DFT results

4H-SiC, palladium atom occupying a carbon lattice site (Pd_{C}), 4H polytype, hexagonal (h) C site, charge +2, no free-carrier scattering, 1e20 defects/cm³, 300 K, relaxation-time approximation by PBEsol (partly with r2SCAN force constants) + T-matrix and Boltzmann transport (remark: the same calculation in r2SCAN missed its lab check on dopants that give free carriers; the defect's scattering is probably a little low; from a small supercell, whose images affect the defect strongly) => phonon frequency f_50 at 50% of the accumulated κph 5.1 THz, MFP at the 50% point of the phonon thermal conductivity accumulation function 230 nm
tetragonal PbTiO3 in P4mm, H on O's site, on the 1b site with 1 Ti neighbours at a mean 1.76 Å by DD-RSH-CAM => dNN(H–Ti) at q = +1 1.81 Å, off-center displacement of H (charge state +1) 0.24 Å, dNN(H–Ti) at q = 0 1.93 Å, off-center displacement of H (charge state 0) 0.02 Å
monoclinic HfO₂, carbon–hydrogen defect pair (C_{O}–Hᵢ), on the O site with 3 Hf neighbours at a mean 2.08 Å, net spin 1 μB at charge +2 and 0 μB at charge +1 by HISS (remark: it has rearranged away from the named sites; one charge is never the lowest (negative U); such barriers missed their lab check, and real ones can be far lower) => ΔEb for electron capture, q = +2 (classical, from potential energy curves along the configuration coordinate) 1.37 eV, Marcus barrier for conduction-band electron capture by the +2 charge state 1.09 eV
gas-phase reaction SiBr3N(CH3)2 → SiBr3NCH3 + CH3 by RPBE//PBE0-D3(BJ) => enthalpy of reaction at 298 K 302.4 kJ/mol
GeH₄ adsorbed on the clean Pt(111) surface, coverage 0.94 per nm², reacted: split into GeH (on Pt) and 3 × H (on Pt), 3 Ge-H bonds opened by RPBE (remark: the same calculation in r2SCAN+rVV10 missed its lab check) => reactive adsorption energy from the gas (negative if exothermic) -2.54 eV
bare molybdenum(110), Mo(CO)6 adsorbed on a full inhibitor layer of butyl(dimethylamino)dimethylsilane (bound by SiMe2(nBu)(NMe2) → SiC8H20N* + ½ H2; 2.0 per nm²), less one molecule per cell,, 1.54 nm² cell by rev-vdW-DF2//r2SCAN+rVV10 (remark: not checked against measurements) => molecular ΔE_ads (negative for binding) -0.38 eV
gas-phase reaction Al(CH2CHCH2)I2 → AlI2 + CH2CHCH2 by RPBE//PBE0-D3(BJ) (remark: not checked against measurements) => enthalpy of reaction at 298 K 202.3 kJ/mol
a-InGaZnO₄ at a low density of 5.53 g/cm³, Zn atom (bonded to 4 O; to 5 O without the defect; 2.41 Å from the defect) at an O vacancy (charge 0; the missing O was bonded to 2 In and 2 Zn; nearest metals In at 1.6 Å, In at 1.9 Å, Zn at 2.4 Å, Zn at 3.1 Å and Ga at 3.6 Å) by HSE06 on r2SCAN geometries (remark: such values missed their lab check; a learned potential made the glass) => nuclear quadrupole coupling constant C_Q of ⁶⁷Zn -17.1 MHz